Simulation summary

According to r2SCAN+D3(BJ)-ATM, ordered NaAl$_{0.5}$In$_{0.5}$H$_{4}$ [Amm2, #38] has an effective mass of electrons of 0.66 m_0.
At the r2SCAN+rVV10 level, half-Heusler BiHfRh shows an effective mass of electrons of 0.19 m_0.
At the DFT-r2SCAN level, CaCoH$_{6}$Na [F-43m, #216] shows an effective mass of electrons of 0.72 m_0.
At the DFT-r2SCAN level, BaClKSe [P4/mmm, #123] shows an effective mass of electrons of 0.47 m_0.
At the LAK level, Zn2Si2PSb3 [C2] shows an effective mass of electrons of 0.21 m_0.
At the DFT-r2SCAN level, SnSi5C6 [P3m1] shows an effective mass of electrons of 0.46 m_0.
At the BEEF-vdW level, Bi$_{2}$O$_{8}$Sb$_{4}$Te [P-1, #2] shows an effective mass of electrons of 0.64 m_0.
At the DFT-HSE06 level, ordered ZnS$_{0.25}$Te$_{0.75}$ [Cm, #8] shows an effective mass of electrons of 0.15 m_0.
At the WC level, ordered MgS$_{0.25}$Se$_{0.5}$Te$_{0.25}$ [Pmm2, #25] shows an effective mass of electrons of 0.21 m_0.
At the AK13 level, Ba$_{2}$O$_{6}$PbTi [Amm2, #38] shows an effective mass of electrons of 0.48 m_0.
According to DFT-r2SCAN, InGa4As5 [Imm2] has an effective mass of electrons of 0.04 m_0.
According to DFT (LDA), ordered ZrS$_{1.5}$Se$_{0.5}$ [Pm, #6] has an effective mass of electrons of 0.55 m_0.
According to DFT-r2SCAN, LiNaO$_{4}$S [I-4, #82] has an effective mass of electrons of 0.60 m_0.
At the DFT-HSE06 level, Ag$_{2}$GeMgS$_{2}$Se$_{2}$ [Fmm2, #42] shows an effective mass of electrons of 0.19 m_0.
At the HSE12 level, Mg2Ga2O5 [R3m] shows an effective mass of electrons of 0.30 m_0.
At the EV93 level, ordered Na$_{0.5}$Li$_{0.5}$CoO$_{2}$ [R-3m, #166] (1/1 superlattice) shows an effective mass of electrons of 1.41 m_0.